Simulation summary

* SiBrI* dissociation into SiI* + Br* on ScSi(010) (Sc/Si termination, c < a < b setting): rev-vdW-DF2 (remark: this method missed its lab check; no saddle was found on the path; further bonds break past the saddle) barrier along the proposed path, relative to the adsorbed reactant 0.17 eV
* Al(CH₃)₂* → Al(CH₃)* + CH₃* on Al/Ru-terminated RuAl(110): optB88-vdW//rev-vdW-DF2 (remark: the same calculation in rev-vdW-DF2 missed its lab check; no saddle, as the path falls straight to the products) barrier along the proposed path, relative to the adsorbed reactant 0.00 eV
* reaction Al(CH3CH(CH2)CH3)3I* → Al(CH3CH(CH2)CH3)2I* + CH3CH(CH2)CH3* on Al/Cu-terminated η2-CuAl(001) (axes b < c < a): rev-vdW-DF2 (remark: this method missed its lab check; no saddle was found on the path) barrier along the proposed path, relative to the adsorbed reactant 0.53 eV
* reaction Ni(iPr-amd)2* → Ni(iPr-amd)* + iPr-amd* on Al/Ni-terminated NiAl(110) precovered with 0.6 iPr-amd per nm², 1.64 nm² cell, iPr-amd: N,N'-diisopropylacetamidinate: optB88-vdW//rev-vdW-DF2 (remark: the same calculation in rev-vdW-DF2 missed its lab check on clean surfaces' barriers; the layer rearranges into a higher form than its reference, and a lower one may exist; the barrier may be far too high, as the path may not begin at the reactant's lowest pose; the barrier may be far too high, as the top wasn't joined to the reactant; no saddle, as the path falls straight to the products) barrier along the proposed path, relative to the adsorbed reactant 0.91 eV
* dissociation step *Mo(CO)₂(NO) → *Mo(CO)₂ + *NO on the (110) facet of Mo: optB88-vdW//rev-vdW-DF2 (remark: the same calculation in rev-vdW-DF2 missed its lab check; the barrier may be far too high, as the path may not begin at the reactant's lowest pose; no saddle, as the path falls straight to the products) barrier along the proposed path, relative to the adsorbed reactant 0.66 eV
* CH₃CHCH* dissociation to CH₃CCH* + H* on the Ti₅Si₃(0001) surface exposing both Si and Ti: r2SCAN+rVV10//rev-vdW-DF2 (remark: the same calculation in rev-vdW-DF2 missed its lab check; run without spin, with rev-vdW-DF2's change with spin added; the program warned about an electronic state; no saddle, as the path falls straight to the products; the top lies below the separated reactants or products) barrier along the proposed path, relative to the adsorbed reactant -0.03 eV
* elementary step SiH₃N(CH₃)₂* → SiH₂N(CH₃)₂* + H* on TaSi₂(101̄2) (Si termination) with N(CH₃)₂ pre-adsorbed at 3.9 per nm², supercell area of 1.53 nm²: RPBE//rev-vdW-DF2 (remark: an adsorbed state may be short-lived; it may split as it lands; the layer rearranges into a higher form than its reference, and a lower one may exist; no saddle, as the path falls straight to the products; the reactant is unbound in this method, so this means little) barrier along the proposed path, relative to the adsorbed reactant 1.05 eV
* AlMe2Cp(a) → AlMeCp(a) + CH₃(a) over Al/Co-terminated CoAl (110): rev-vdW-DF2 (remark: this method missed its lab check; an adsorbate's ring lies on the surface, and has nearly left its metal; no saddle, as the path falls straight to the products; the top lies below the separated reactants or products) barrier along the proposed path, relative to the adsorbed reactant -0.06 eV
* Si₂H₆* → 2 SiH₃* on I-precovered, Si-terminated NbSi₂(101̄2) (5.2 I nm⁻²), supercell area of 1.53 nm²: optB88-vdW//rev-vdW-DF2 (remark: the same calculation in rev-vdW-DF2 missed its lab check on clean surfaces' barriers; the surface itself rearranges; an adsorbed state may be short-lived; the layer rearranges into a higher form than its reference, and a lower one may exist; no saddle, and the path may rise further) barrier along the proposed path, relative to the adsorbed reactant 1.67 eV
* MoCl₄* → MoCl₃* + Cl* on Si-terminated tetragonal MoSi₂(112) with 8.1 Cl/nm² preadsorbed, supercell area of 1.24 nm²: r2SCAN+rVV10//rev-vdW-DF2 (remark: the same calculation in rev-vdW-DF2 missed its lab check on clean surfaces' barriers; the surface itself rearranges; the layer has a lower arrangement that the search missed; may include a further rebuilding of the surface; no saddle, and the path may rise further) barrier along the proposed path, relative to the adsorbed reactant 2.09 eV
* reaction Ti(CH3)Cl3* → TiCl3* + CH3* on Al-terminated γ-TiAl(110) precovered with 8.8 Cl per nm², supercell area of 1.37 nm²: optB88-vdW//rev-vdW-DF2 (remark: the same calculation in rev-vdW-DF2 missed its lab check on clean surfaces' barriers; the surface itself rearranges; the layer rearranges into a lower form than its reference; an adsorbed state may be short-lived; the layer has a lower arrangement that the search missed; counts from the reactant's rearranged layer; the top may be too high, as its layer is in a higher form than the reactant's; the search may have missed a lower arrangement of the layer; may include a further rebuilding of the surface; the layer is metastable; no saddle, and the path may rise further) barrier along the proposed path, relative to the adsorbed reactant 1.92 eV
* dissociation of adsorbed Mo(NH₂)I₄ into adsorbed Mo(NH₂)I₃ and I on Mo/N-terminated β-Mo₂N(001): optB88-vdW//rev-vdW-DF2 (remark: the same calculation in rev-vdW-DF2 missed its lab check; close to its periodic image, so may depend on the cell's size; no saddle, as the path falls straight to the products) barrier along the proposed path, relative to the adsorbed reactant 0.07 eV
* SiH₂Cl₂* → SiHCl₂* + H* step on CsCl-type RuSi(110) with Ru/Si termination and 16.5 Ru atoms nm⁻² of precoverage, supercell area of 0.97 nm²: optB88-vdW//rev-vdW-DF2 (remark: the same calculation in rev-vdW-DF2 missed its lab check on clean surfaces' barriers; the program warned about an electronic state; an adsorbed state may be short-lived; it may split as it lands; the surface itself rearranges; no saddle was found on the path; further bonds break past the saddle) barrier along the proposed path, relative to the adsorbed reactant 0.09 eV
* the reaction HCOOH* → COOH* + H* on Rh(211) precovered with 1.7 (MeCp) per nm², 1.78 nm² cell: optB88-vdW//rev-vdW-DF2 (remark: the same calculation in rev-vdW-DF2 missed its lab check on clean surfaces' barriers; the layer has a lower arrangement that the search missed; no saddle, as the path falls straight to the products) barrier along the proposed path, relative to the adsorbed reactant 0.15 eV, proposed-path peak energy vs. separately adsorbed products 0.82 eV
* SiH₂I₂* → SiH₂I* + I* elementary reaction on Si-terminated CoSi₂ ((111) facet) with 3.4 ethylcyclopentadienyl groups per nm² preadsorbed, supercell area of 1.49 nm²: optB88-vdW//rev-vdW-DF2 (remark: the same calculation in rev-vdW-DF2 missed its lab check on clean surfaces' barriers; the layer has a lower arrangement that the search missed; a lower path may have been missed; no saddle, and the path may rise further) barrier along the proposed path, relative to the adsorbed reactant 2.16 eV, maximum energy along the proposed reaction path, relative to the gas-phase reactant 1.50 eV
* reaction Al(CH3CH(CH2)CH3)(MeCp)* → Al(CH3CH(CH2)CH3)* + (MeCp)* on Al/Sc-terminated Al3Sc(111): RPBE//rev-vdW-DF2 (remark: no saddle, as the path falls straight to the products) barrier along the proposed path, relative to the adsorbed reactant 0.21 eV
* reaction AlH3(N(CH3)3)* → AlH3* + N(CH3)3* on Al/Ir-terminated IrAl(110) precovered with 15.6 Ir per nm², supercell area of 1.02 nm²: RPBE//rev-vdW-DF2 (remark: a bond is so stretched that an adsorbate may be little more than its pieces; an adsorbed state may be short-lived; it may split as it lands; no saddle, and the path may rise further) barrier along the proposed path, relative to the adsorbed reactant 1.27 eV
* the reaction RuCl4* → RuCl3* + Cl* on Ru(0001) precovered with 7.9 NH per nm², 1.02 nm² cell: rev-vdW-DF2 (remark: this method missed its lab check on clean surfaces' barriers; no saddle, and the path may rise further) barrier along the proposed path, relative to the adsorbed reactant 0.28 eV, maximum energy along the proposed reaction path, relative to the gas-phase reactant -4.48 eV
* Ni(PF₃)₄* → Ni(PF₃)₃* + PF₃* over NiSi(111) terminated by Ni and Si, N(CH₃)₂ precoverage 2.6 nm⁻², supercell area of 1.54 nm²: rev-vdW-DF2 (remark: this method missed its lab check on clean surfaces' barriers; no saddle was found on the path) barrier along the proposed path, relative to the adsorbed reactant 1.08 eV, maximum energy along the proposed reaction path, relative to the gas-phase reactant 0.60 eV
* the reaction CHC(O)O* → CHCO* + O* on Ir(100): RPBE//rev-vdW-DF2 (remark: no saddle was found on the path) barrier along the proposed path, relative to the adsorbed reactant 0.56 eV
* reaction Cu(CF3C(O)CC(CF3)O)(cod)* → Cu(cod)* + CF3C(O)CC(CF3)O* on Cu(111), cod: 1,5-cyclooctadiene: RPBE//rev-vdW-DF2 (remark: no saddle, as the path falls straight to the products) barrier along the proposed path, relative to the adsorbed reactant 0.15 eV
* the reaction AlH3(N(CH3)3)* → AlH2(N(CH3)3)* + H* on Al-terminated Al3Ta(110) precovered with 17.9 Ta per nm², 1.4 nm² cell: r2SCAN+rVV10//rev-vdW-DF2 (remark: the same calculation in rev-vdW-DF2 missed its lab check on clean surfaces' barriers; a bond is so stretched that an adsorbate may be little more than its pieces; an adsorbed state may be short-lived; it may split as it lands; no saddle, as the path falls straight to the products) barrier along the proposed path, relative to the adsorbed reactant 0.05 eV
* the reaction Al(C2H5)3* → Al(C2H5)2* + C2H5* on Al-terminated θ-CuAl2(001) precovered with 1.1 iPr-amd per nm², 1.83 nm² cell, iPr-amd: N,N'-diisopropylacetamidinate: RPBE//rev-vdW-DF2 (remark: the surface itself rearranges; the layer rearranges into a higher form than its reference, and a lower one may exist; no saddle was found on the path; the reactant is unbound in this method, so this means little) barrier along the proposed path, relative to the adsorbed reactant 0.02 eV
* the reaction Al(N(CH3)2)(CH3)2* → Al(N(CH3)2)(CH3)* + CH3* on Al-terminated D023-ZrAl3(110): optB88-vdW//rev-vdW-DF2 (remark: the same calculation in rev-vdW-DF2 missed its lab check; no saddle, as the path falls straight to the products; the top lies below the separated reactants or products) barrier along the proposed path, relative to the adsorbed reactant -0.05 eV, maximum energy along the proposed reaction path, relative to the gas-phase reactant -2.02 eV